{"compound": "the aqueous conversion of [Ti(C5HF6O2)(OH)3(H2O)] (distorted octahedral, singlet, ligand bound by 2 carbonyl O) to [TiO(C5HF6O2)(OH)(H2O)] (square pyramidal, singlet, ligand bound by 2 carbonyl O)", "system": "balanced by liquid water; ligand, in any protonation state: hexafluoroacetylacetonate", "method": "PBE0-D3(BJ)/SMD//B3LYP-D4 with no outer waters", "remark": "not checked against measurements", "Gibbs energy change under standard-state conditions at 25 °C [kJ mol⁻¹]": 15.4}
{"compound": "HfZrO4 (hafnium zirconate)", "space_group": "Pc, #7", "system": "copper dopant on a hafnium site (Cu(Hf)), polar orthorhombic phase, Hf and Zr in alternate (001) planes, charge -2, spin 1/2, about C1 symmetry, nucleus: Zr with 7 O at 2.02 to 2.37 Å, 3.62 Å from the atom with the most spin", "method": "r2SCAN on HSE06 geometries", "remark": "hardly checked against measurements for such a metal; the isotropic part lacks core polarization; in a test radical the isotropic part was over 25% off the all-electron value", "⁹¹Zr dipolar hyperfine term T (A∥ = a_iso + 2T) [MHz]": -0.39}
{"compound": "the gas-phase dissociation GeCl2(NEt2)⁻ → GeCl(NEt2) + Cl⁻", "method": "ωB97M-V//ωB97X-D3(BJ)", "remark": "not checked against measurements", "dissociation energy (T = 0 K) [eV]": 1.45}
{"compound": "gaseous BiH3⁻", "system": "doublet, anion of: bismuth trihydride", "method": "ωB97X-D3(BJ)", "remark": "the ion is at best metastable", "zero point energy (ZPE) [eV]": 0.344}
{"compound": "fluorinated β-phase Ga2O3(010) with 11.6 F per square nanometre", "system": "reaction Ga(N2H4)* + 3 F* → Ga vacancy + GaF3(N2H4)(g) at a top Ga atom (originally bonded to 3 F and 2 O), 1.37 nm² cell", "method": "rev-vdW-DF2//r2SCAN+rVV10", "remark": "not checked against measurements; the surface is metastable, as it has a lower form", "energy cost of releasing the etch product from the surface into the gas phase [eV]": 4.46}
{"compound": "one Ni atom on suspended single-layer 1H-WS2 containing one W vacancy", "method": "rev-vdW-DF2 on r2SCAN+rVV10 geometries", "remark": "the same calculation in r2SCAN+rVV10 missed its lab check", "adsorption energy at the most stable site, relative to the isolated atom (positive = bound) [eV]": 7.04, "energy of the transition state for crossing the sheet, with the free atom as zero [eV]": -6.95, "lowest-energy-site energy with respect to an adatom on the pristine monolayer [eV]": -3.88, "energy of the penetration transition state referenced to the adatom on the pristine sheet [eV]": -3.79}
{"compound": "monoclinic (P21/c) Hf0.5Zr0.5O2 with Al on 6.25% of the cation sites and compensating vacancies on 1.56% of the O sites", "system": "clamped to the polar phase's (001) plane at -1% biaxial strain, in its own lowest orientation, one quasi-random Hf15Zr15Al2O63 cell", "method": "r2SCAN+rVV10", "remark": "not checked against measurements", "energy above the polar Pca2_1 film [meV per formula unit]": -22.9}
{"compound": "alpha-quartz silicon(IV) oxide", "system": "boron dopant on a silicon site adjacent to an interstitial copper atom (B(Si)–Cu(i)), charge +1, spin 1/2, about C1 symmetry, nucleus: O with 2 Si at 1.68 to 1.69 Å and 1 Cu at 1.93 Å, 1.93 Å from the atom with the most spin", "method": "HSE06", "¹⁷O HFC principal value Aii (lowest in magnitude) [MHz]": -9.22, "principal component of A(¹⁷O) with the second-largest magnitude [MHz]": -9.48, "principal component of A(¹⁷O) with the largest absolute value [MHz]": -28.2, "core contribution to the ¹⁷O Fermi contact term [MHz]": 4.12}
{"compound": "monoclinic HfO2", "space_group": "P21/c", "system": "Si on Hf's site next to interstitial O, charge -2, on the O site with 3 Hf at 2.04 to 2.14 Å, atom: Hf with 8 O at 2.04 to 2.34 Å, 1.9 Å from the defect", "method": "r2SCAN ΔSCF", "remark": "such values missed their lab check, which had only other elements; the frozen core may make Hf's shifts 10 to 20% too large", "change in hafnium 4f binding energy from its perfect-crystal value [eV]": -0.52, "initial-state Hf 4f binding-energy shift with respect to the pristine crystal [eV]": -0.45, "ΔEB(Hf 4f) due to final-state effects (vs. the pristine host) [eV]": -0.07}
{"compound": "breaking of the Si–O bond in the SiO2 model compound Si(OH)3-OSiH3 by HF combined with ethanoic acid under aqueous conditions", "system": "3 further explicit waters, etchant at 1 mol/L, its parts already together, associative path", "method": "PBE0-D3(BJ)/SMD//B3LYP-D4", "remark": "this method missed its lab check", "largest free energy barrier at 25 °C measured from the reactants or any preceding minimum [kJ mol⁻¹]": 47.1, "log10 of the reaction rate per bond in 1/s from the Eyring equation at 25 °C with the preassociated etchant complex at 1 M": 4.5}
{"compound": "amorphous oxide of In and Ga in the atomic ratio 3:1", "system": "O atom (bonded to 2 In and 1 Ga; 3.66 Å from the defect) at an O vacancy (charge 0; the missing O was bonded to 3 In; nearest metals In at 1.8 Å, In at 2.2 Å, In at 2.3 Å, In at 2.8 Å and Ga at 3.8 Å)", "method": "r2SCAN", "remark": "not checked against measurements; a learned potential made the glass; with the core hole its sign may differ", "initial-state chemical shift of the O 1s binding energy from its mean in the defect-free film [eV]": 0.48, "initial-state O 1s core-level binding energy shift relative to the same atom in the defect-free structure [eV]": 0.00}
{"compound": "TiSi2 (titanium disilicide)", "space_group": "Cmcm, #63", "system": "hydrogen interstitial migration, no tunneling, in the slowest direction, along [010]", "method": "PBEsol + harmonic transition-state theory on rescaled r2SCAN geometries and vibrations", "remark": "not checked against measurements; most of the impurity would be trapped at vacancies, so a measured diffusivity would be lower", "log₁₀[D(100 °C)/(m² s⁻¹)]": -16.7, "log₁₀[D(400 °C)/(m² s⁻¹)]": -11.6, "log₁₀[D(800 °C)/(m² s⁻¹)]": -9.3, "effective activation energy of diffusivity, −kB d(ln D)/d(1/T), at 400 °C [eV]": 0.85, "base-10 logarithm of the Arrhenius prefactor for diffusion in m²/s at 400 °C": -5.2}